An isolated sheet of germanium monotelluride (+2% biaxial strain in its plane) was studied in rSCAN, where its VBM depth below vacuum equals 4.68 eV.